Cd₅HgMg₄Te₁₀ [C222, No. 21] / HISS (remark: doubtful: it includes the strain energy of another functional's geometry) / ΔE_mix vs. I-4m2 Mg₂Cd₃Te₅ and I-4m2 Mg₂Hg₃Te₅: 0.681 meV atom⁻¹